compound; space group; system; theory; remark; result
Mn_Mo–H_ad complex in free-standing monolayer 2H-MoTe2; -; -; HSE06; "the same atoms are lower as another defect; such sites, shapes and spins missed their lab check"; "H height above the top atomic layer in charge state -2 1.33 Å; Bader net charge on hydrogen in charge state -2 -0.26 e"
HfZrO4; #7; lanthanum replacing hafnium adjacent to nitrogen replacing oxygen, an ordered alloy, in its lowest form at each charge; HSE06; not checked against measurements; "relaxation volume of the defect with charge 0 14.4 Å3; strain derivative of the formation energy in charge state 0 under tensile biaxial strain in the (001) plane -184 meV/%; slope of defect formation energy vs. axial tensile strain, uniaxial stress in the [100] direction, q = 0 -91 meV/%"
adsorbate-free α-MoO3(010); -; ligand transfer O* + SOBr2 → O-SOBr* + Br*, which hands Br to a top Mo atom (originally bonded to 6 O), 1.29 nm² cell; r2SCAN+rVV10; the slab may be too thin; "length of the Br–Mo bond formed in the reaction, in the product geometry 2.44 Å; length of the S–O bond formed in the reaction, in the product geometry 1.64 Å"
baddeleyite-type HfO2; -; tin replacing hafnium adjacent to zirconium replacing hafnium, charge -1, spin 1/2, about C1 symmetry, nucleus: O with 1 Zr at 2.02 Å, 1 Hf at 2.10 Å and 1 Sn at 2.10 Å, 2.1 Å from the atom with the most spin; HSE06; this charge is never the stable one; PAW-sphere p spin population of the atom 0.046 electrons
Ge; -; phosphorus at a substitutional site adjacent to antimony at a substitutional site, in its lowest form at each charge; HSE06; the pair may not be bound; "(+2/0) charge transition level above the VBM 0.39 eV; dε(+2/0)/dP, referenced to the VBM -7 meV/GPa; pressure derivative of the (+2/0) level depth below the conduction-band minimum 58 meV/GPa"
fluorine interstitial defect in a-Ga-Zn-O, Ga/Zn = 1/5; -; -; HISS; "a learned potential made the glass; not checked against measurements; a lower hop is often missed; one hop doesn't show how mobile it is"; σ_site of the lowest single-jump barrier for F migration, charge -1 0.35 eV
bare p(2×2)-reconstructed Si0.5Ge0.5(100) surface with buckled dimers; -; recoil ejection of Si from the surface, kick along the outward normal to the Si atom, which has 2 Si-Si and 1 Si-Ge bonds to the surface and lies 0.94 Å below the highest atom, 1.22 nm² cell at 0 K; r2SCAN; -; "mean length of its Si–Si bonds with the surface prior to the kick 2.33 Å; pre-kick Si-Ge surface-attachment bond length 2.46 Å"
amorphous In-Zn mixed oxide with a molar In-to-Zn ratio of 1:3; -; "In atom (bonded to 5 O and 1 H; to 5 O without the defect; 2.22 Å from the defect) at interstitial H (charge -1; as H on metal; nearest metals Zn at 1.6 Å, Zn at 1.9 Å, In at 2.2 Å, Zn at 3.0 Å and Zn at 3.1 Å)"; HSE06 on r2SCAN geometries; "such values missed their lab check, which had only other elements; a learned potential made the glass; usually not the lowest form at this charge"; ¹¹⁵In C_Q 269 MHz
O vacancy near the interface of amorphous HfO2 on one-layer WS2; -; 3.0 Å into the amorphous HfO2 from interface 2, at a site bonded to 4 Hf, Fermi level at the VBM of monolayer WS2, against O2 molecules; HSE06+D3(BJ); "one site in one model; a nearby site is lower; a lower state of another sort isn't counted; a lower structure may be missing; not checked against measurements"; formation energy, charge state +2 1.91 eV
NbCl5(a) → NbCl4(a) + Cl(a) on Si-terminated NbSi2(10-12) predosed to a coverage of 5.2 I atoms/nm²; -; 1.53 nm² cell; RPBE//rev-vdW-DF2; "only an estimate, as no saddle converged; it binds differently on the clean surface"; E_TS(covered) − E_TS(clean), both relative to the gas phase 1.15 eV
one Pb atom on free-standing graphene with a divacancy whose 4 rim atoms are replaced by O; -; -; r2SCAN+rVV10; "not checked against measurements; the highest hop lies on one face, not in the crossing"; E_b for penetration through the sheet, from the landing site 1.87 eV
hydroxylated α-Al2O3(0001), with 15.3 bridging OH per nm²; -; reaction O-H* + SiF4 → O-SiF3* + HF (first ligand exchange), 1.37 nm² cell; rev-vdW-DF2//r2SCAN+rVV10; "r2SCAN+rVV10 missed its lab check on barriers; a lower path may exist"; "activation energy E_a measured from the adsorbed state 0.36 eV; ΔE‡ relative to separated reactants -0.41 eV; reverse barrier (from the adsorbed state) 0.36 eV; largest energy rise from any state to any later state along the reaction coordinate, including product desorption 0.76 eV"
hydroxylated α-cristobalite SiO2(101) (single silanols, 4.9 OH/nm²); -; "band of the bend of OH bonded to Si (the highest in wavenumber of 4 such; one mode per cell) at the reacting site after the step O-Ru(C5H5)* + HCOOH → O-Ru(O2CH)* + CpH (earlier: RuCp2 binds at O-H and loses Cp as CpH), 1.6 nm² cell"; PBEsol; "not checked against measurements; the product may have lower forms"; IR intensity per cell with the field normal to the surface 11 km/mol
hydroxylated bixbyite In2O3(111) with 3.4×10¹⁴ cm⁻² bridging OH groups; -; reaction O-H* + SiH2(NEt2)2 → O-SiH2(NEt2)* + HNEt2 (first ligand exchange), 1.78 nm² cell; rev-vdW-DF2//r2SCAN+rVV10; not checked against measurements; "net reaction energy including product desorption, from separated reactants to separated products -0.90 eV; reaction energy at the most stable site found, from separated reactants to separated products -1.09 eV; reaction energy from separated reactants to adsorbed products, before desorption -1.14 eV; ΔE_des of the gaseous product 0.24 eV"
amorphous Ga-Zn mixed oxide with a molar Ga-to-Zn ratio of 1:1; -; "O atom (bonded to 1 Ga and 2 Zn; 3.45 Å from the defect) at an O vacancy (charge 0; the missing O was bonded to 2 Ga and 1 Zn; nearest metals Ga at 1.7 Å, Zn at 1.9 Å, Ga at 2.9 Å, Ga at 3.0 Å and Ga at 3.6 Å)"; r2SCAN; "not checked against measurements; a learned potential made the glass; includes a lasting rearrangement of the glass; with the core hole its sign may differ"; "initial-state oxygen 1s core-electron binding energy minus its mean value in the film without defects -0.15 eV; O 1s BE shift (initial state only, same atom, defective minus pristine) 0.14 eV"
β-Si3N4(0001) with 6.0 NH2 and 6.0 NH per nm²; -; "band of the bend of NH bonded to two Si (mixed with the torsion of NH2 bonded to Si; the lower in wavenumber of 2 such; one mode per cell) at the reacting site after the step N-H* + HfCl4 → N-HfCl3* + HCl, 1.5 nm² cell"; PBEsol; "not checked against measurements; the product may have lower forms; rough, from few k-points"; absolute IR intensity A per cell (E ∥ surface, both directions summed) 19 km/mol
amorphous In-Ga mixed oxide with a molar In-to-Ga ratio of 1:5; -; "Ga atom (bonded to 6 O; to 5 O without the defect; 3.93 Å from the defect) at an O vacancy holding one H (charge +1; as H on metal; the missing O was bonded to 4 Ga; nearest metals Ga at 1.9 Å, Ga at 2.2 Å, Ga at 2.3 Å, Ga at 2.5 Å and Ga at 3.3 Å)"; HSE06 on r2SCAN geometries; "such values missed their lab check; a learned potential made the glass"; ⁷¹Ga quadrupolar coupling constant C_Q 19.1 MHz
diffusion of the pair of substitutional S and a vacancy on Si sites along the coincidence interface of C54 TiSi2(001) with two sheets of graphene; -; matched at 1:4 surface cells, rotated by 0.1°, graphene strained by -2.8% and -3.4%, with a the shortest axis and c the longest; RPBE+D4; "the same calculation in r2SCAN missed its lab check; an idealized interface; its electronic state is unsure; its dispersion energy is unsure"; defect formation energy at the boundary minus that of the same defect in bulk TiSi2 -2.84 eV
a-InGaZnO (In:Ga:Zn = 2:1:1); -; "O atom (bonded to 4 In; 2.86 Å from the defect) at an O vacancy holding two H (charge 0; as two H on metals; the missing O was bonded to 1 In, 2 Ga and 1 Zn; nearest metals Ga at 1.7 Å, Zn at 1.8 Å, In at 2.2 Å, Ga at 3.1 Å and In at 3.7 Å)"; r2SCAN; "such values missed their lab check; a learned potential made the glass"; "C_Q(¹⁷O) -3.28 MHz; electric field gradient asymmetry parameter 0.36"
H2(ads) on Ir(211) with an initial EtCp coverage of 2.2 per nm²; -; 1.82 nm² cell; rev-vdW-DF2; -; "Bader charge on the adsorbate (net) 0.00 e; adsorbate-induced work function change -0.01 eV; wavenumber of the stiffest harmonic adsorbate mode 4272 1/cm"
Rh(MeCp)(chd) adsorbed on Rh(111) precovered with 5.7 NH per nm²; -; 1.57 nm² cell, chd: 1,3-cyclohexadiene; optB88-vdW//rev-vdW-DF2; "the same calculation in rev-vdW-DF2 missed its lab check on clean surfaces; it binds differently on the clean surface"; weakening of adsorption relative to the clean surface (positive if weaker) 0.33 eV
gas-phase protolysis Ni(CH2CHCH2)Cp + H2O2 → Ni(OOH)Cp + CH3CHCH2; -; -; CCSD(T)//ωB97X-D3(BJ); "the same calculation in ωB97M-V missed its lab check on transition metals' reaction enthalpies; a large T1 diagnostic"; enthalpy change from reactants to products at 298 K 59.9 kJ/mol
defect complex of C_O and H near the interface of amorphous HfO2 on amorphous InGaZnO4; -; 0.9 Å into the amorphous InGaZnO4 from interface 1; r2SCAN; "one site in one model; one charge is only metastable; the glass itself may hold the carrier; includes a wider rearrangement of the stack; an unsure charge correction; the same calculation in HSE06 missed its lab check"; "defect level (+5/+4) above E_V of a-InGaZnO4 2.48 eV; defect level (+5/+3) above E_V of a-InGaZnO4 1.90 eV"
amorphous In-Zn oxide (In:Zn = 1:1); -; "Zn atom (bonded to 3 O; to 4 O without the defect; 2.32 Å from the defect) at an O vacancy (charge 0; the missing O was bonded to 1 In and 2 Zn; nearest metals Zn at 1.7 Å, In at 1.8 Å, Zn at 2.3 Å, Zn at 3.4 Å and Zn at 3.5 Å)"; HSE06 on r2SCAN geometries; "such values missed their lab check; a learned potential made the glass; the structure isn't a minimum in HSE06"; ⁶⁷Zn NQCC (C_Q) 45.4 MHz
Ni3Sn4; #12; -; PBEsol + Boltzmann transport; the same calculation in r2SCAN missed its lab check; "xx component of the phonon-limited resistivity tensor at T = 373 K, a direction 23.1 μΩ cm; phonon-limited resistivity at 373 K, yy component, along b 11.1 μΩ cm; phonon-limited resistivity at 373 K, zz component 20.6 μΩ cm; electron–phonon-limited resistivity ρ_xz(373 K) 7.71 μΩ cm; average electrical resistivity over crystal directions at 373 K, phonon scattering only 15.4 μΩ cm"
4H-SiC; P63mc; C on Si's site next to Mg on Si's site, 4H polytype, charge +1, spin 3/2, on the hexagonal site of Si and the quasi-cubic site of Si, about Cs symmetry, nucleus: Si with 4 C at 1.87 to 1.88 Å, 1.87 Å from the atom with the most spin; HSE06; the isotropic part lacks core polarization; "²⁹Si principal hyperfine coupling constant (smallest in magnitude) 10.2 MHz; middle principal silicon-29 HFC value by magnitude 10.2 MHz; silicon-29 hyperfine interaction along the principal axis of strongest coupling 10.9 MHz"
clean Pt(111) surface; -; O atom (bonded to H and C, and to Pt of the surface) of intact adsorbed MeOH, coverage 0.94 per nm²; RPBE ΔSCF on r2SCAN+rVV10 geometries; -; O 1s core-level binding energy relative to E_F (calibrated against one experimental peak) 532.55 eV
GaP; #216; As_Ga at the P core of the 90° Shockley partial dislocation, Burgers vector 1/6⟨112⟩, line along ⟨110⟩, glide plane (111), core structure: glide set, with the double-period reconstruction, one defect per 15.4 Å of line; HSE06 on r2SCAN geometries; not checked against measurements; "most stable charge state at the dislocation core with the Fermi level at mid-gap -2 e; stable q (bulk site, E_F − E_V = E_g/2) 1 e; +2/+1 charge-state transition energy in the bulk crystal, away from the dislocation, referenced to the bulk valence band edge 0.80 eV; +1/0 charge-state transition energy in the bulk crystal, away from the dislocation, referenced to the bulk valence band edge 1.19 eV; 0/-1 charge-state transition energy in the bulk crystal, away from the dislocation, referenced to the bulk valence band edge 2.19 eV"
amorphous In-Ga-Zn oxide (In:Ga:Zn = 5:1:3); -; "O atom (bonded to 3 In and 1 Zn; 3.12 Å from the defect) at an O vacancy holding one H (charge +1; as H on metal; the missing O was bonded to 2 In and 2 Zn; nearest metals Zn at 1.8 Å, In at 2.2 Å, In at 2.2 Å, Zn at 2.9 Å and Zn at 3.5 Å)"; HSE06 on r2SCAN geometries; "such values missed their lab check; a learned potential made the glass"; C_Q(¹⁷O) -1.77 MHz
W_4 adsorbed on C54-phase TiSi2(001), clean surface; -; lowest flat-lying form; r2SCAN+rVV10; "the thin slab distorts; the surface is metastable, as it has a lower form"; "minimum intra-cluster W-W bond length 2.45 Å; closest contact with a surface Si atom 2.42 Å; Q_Bader of the cluster -0.66 e; m_s of the cluster (Hirshfeld, net) 0.0 μB; adhesion energy of the cluster to the support, without cluster relaxation energy (positive = attractive) 14.17 eV"
step SiH3CH3* → SiH2CH3* + H* on Cl-precovered CsCl-type RuSi(110) (Ru/Si termination, 7.2 Cl nm⁻²); -; 0.97 nm² cell; RPBE//rev-vdW-DF2; "not checked against measurements; the layer rearranges into a higher form than its reference, and a lower one may exist; the surface itself rearranges"; reaction energy E_rxn, non-interacting separate adsorbates 0.09 eV
reactant complex of the gas-phase abstraction Co(Me-amd)2 + CH3 → Co(CH3NC(CH2)NCH3)(Me-amd) + CH4; -; "quintet; Me-amd: N,N'-dimethylacetamidinate"; ωB97M-V//ωB97X-D3(BJ); not checked against measurements; relative enthalpy ΔH at 298 K (isolated reactants taken as zero) -8.1 kJ/mol